Crystal	System	Theory	Energy of the S = 3/2 state relative to the S = 1/2 state [kJ/mol]
gaseous Cu(C10H19N2)2 (C10H19N2 has SMILES C[N-]C(C)=CC(C)=NCC(C)C)	from the crystal with space group C2/c, 2 formula units per primitive cell	r2SCAN on an unrelaxed geometry taken from a crystal	247
gaseous Cu(C5H2F7N2)2 (C5H2F7N2 has SMILES N=C(C(F)=C([NH-])C(F)(F)F)C(F)(F)F)	from the crystal with space group P21/c, 4 formula units per primitive cell	r2SCAN on an unrelaxed geometry taken from a crystal	194
gaseous Cu(C7H11N2)2 (C7H11N2 has SMILES CC([NH-])=CC1=NCCC1)	from the crystal with space group P-1, 2 formula units per primitive cell	r2SCAN on an unrelaxed geometry taken from a crystal	264